- Pm-3n Mo3Si(110) on F-43m ZnS(110): r2SCAN+rVV10 (remark: this method failed a lab check: work of separation) work of separation per unit area 2.19 J m-2
- Nb6C5(11-1) (C2/m)/LiPb(10-11) (R-3m) junction: r2SCAN+rVV10 work of separation per unit area 2.13 J m-2, shortest nearest-neighbor distance across the interface 2.61 Å, junction contact potential -0.389 eV
- AlWO4(20-1) (C2/m)/GaAs(110) (F-43m) junction: r2SCAN+rVV10 work of separation per unit area 0.452 J m-2, shortest nearest-neighbor distance across the interface 1.84 Å, interfacial dipole energy 1.14 eV
- Bi(0001) (R-3m)/BaTiO3(010) (Amm2) junction: r2SCAN+rVV10 (remark: this method failed a lab check: work of separation) work of separation per unit area 0.355 J m-2